{"compound": "tetragonal molybdenum disilicide (MoSi₂)", "space_group": "I4/mmm", "system": "Sn_Mo", "method": "LAK + defect scattering theory", "remark": "not checked against measurements; only the initial slope, as a whole at.% may add far less; may not be converged with the cell's size", "direction-averaged residual resistivity per atomic percent in the dilute limit [μΩ cm per at.%]": 417}
{"compound": "HfZrO4", "space_group": "Pc", "system": "vacancy of O next to a vacancy of Zr, polar orthorhombic phase, Hf and Zr in alternate (001) planes, charge -3, spin 1/2, on the O site with 1 Hf and 2 Zr at a mean 2.11 Å, about C1 symmetry, nucleus: Hf with 7 O at 2.04 to 2.25 Å, 6.07 Å from the atom with the most spin", "method": "HSE06", "remark": "the isotropic part lacks core polarization", "isotropic component of the ¹⁷⁷Hf hyperfine tensor [MHz]": 9.63, "axial part (A∥ − A_iso)/2 of the ¹⁷⁷Hf hyperfine tensor [MHz]": 0.26}